Compound; Space group; Functional; Refractive index in the long-wavelength limit; High-frequency dielectric constant; n(589 nm); Birefringence in the long-wavelength limit; 589 nm birefringence; Abbe number Vd
monoclinic BaGaAlO₄; C2, No. 5; r²SCAN shifted to the HSE06 gap; 1.71; 2.91; 1.73; 0.029; 0.030; 49